Calculated properties

Ni2Sr3O5 (Immm, #71); PBE; V/N 14 A^3/atom
ordered Hf0.6Zr0.4N (C2/m, #12), -0.8% uniaxial strain along [001]; optB88-vdW; density of states at the Fermi level 0.304 states/eV per atom
NiCu2PtSi4 (Pm, #6); PET-OMat-S (machine-learned potential); softest optical mode frequency at q = 0 (negative if unstable) 84.35 cm-1
AlGa2InP4 (Pm, #6), +2% uniaxial strain along [001]; GFN1-xTB (tight binding); E_strained − E_unstrained 2.717 meV/atom; uniaxial stress (+ tensile, − compressive) 1.933 GPa
GeSi3C3Sn (P3m1, #156), at 6 GPa; PBEsol; near-Fermi-level density of states (DOS, window half-width ≈ 0.2 eV) 0.229 states/eV per atom
WAsBr (P-6m2); rev-vdW-DF2; ΔE_f 0.2 eV per atom
Ga2B3P5 (Imm2, #44); MACE-MPA-0 (machine-learned potential); softest optical mode frequency at q = 0 (negative if unstable) 85.38 cm-1
ZnRu2Sr6O12 (C2/m, #12), at 9 GPa; PBE; maximum first-shell Ru–neighbour separation r_max 2.038 Å; (V − V_0)/V_0 -6.427 %
Ir2Se3 (Pbcn), -1.5% biaxial strain in the (001) plane; PBE0@PBE; theoretical E_g 1.7 eV
Ti2N2O (Cmc21); r2SCAN; theoretical E_g^dir 2.505 eV
MoW2O9 (Cmmm, #65), -4.5% biaxial strain in the (010) plane; r2SCAN (remark: doubtful); hole effective mass m_h* harmonically averaged over directions 1.819 mₑ
NbTa3TiC5 (R3m, #160), -2% uniaxial strain along [0001]; PET-OMat-S (machine-learned potential); V/N 11 A^3/atom